[DFT (r2SCAN)] Cs2Be2O3 in P21/c: CBM effective mass = 0.47 mₑ
[DFT (r2SCAN)] RbC3O3 in C2/m: CBM effective mass = 2.10 mₑ
[DFT (r2SCAN)] Na2RhF8 in C2/m: CBM effective mass = 47.00 mₑ
[r2SCAN+rVV10] Cs3Ca2Br3Cl4 in Immm: CBM effective mass = 0.46 mₑ
[r2SCAN+U] Ba2Mn(HPO4)2(H2PO4)2 in P21/c: CBM effective mass = 0.48 mₑ
[DFT (r2SCAN)] RbBaAlF6 in P-31c: CBM effective mass = 0.58 mₑ
[r2SCAN+rVV10] C10H12N6O4S2 in P-1: CBM effective mass = 4.20 mₑ
[r2SCAN+rVV10] C17H15NO3 in P-1: CBM effective mass = 4.60 mₑ
[DFT (r2SCAN)] KCr(SeO4)2 in C2/m: CBM effective mass = 2.30 mₑ
[DFT (r2SCAN)] Ir2(SO4)3 in R-3: CBM effective mass = 4.40 mₑ
[DFT (r2SCAN)] Ca2PtO4 in Cmmm: CBM effective mass = 1.70 mₑ
[r2SCAN+U] Ba4Y2Fe2O11 in Pmc21: CBM effective mass = 7.00 mₑ